low-cristobalite SiO2 (101) facet terminated by single silanols at 4.9/nm², C atom (in C7H11HfO2; bonded to 3 H and C) of the adsorbed product of the step O-Hf(MeCp)2(OMe)* + H2O → O-Hf(MeCp)(OH)(OMe)* + MeCpH (earlier: Hf(MeCp)2Me(OMe) binds at O-H and loses Me as CH4), adsorbate coverage of 0.61 per nm² by PBEsol ΔSCF on r2SCAN+rVV10 geometries (remark: its lab check passed, but had no case like this; the product may have lower forms) → C 1s core ionization energy (relative to the vacuum level of the surface with no adsorbate, calibrated using one experimental peak) 290.59 eV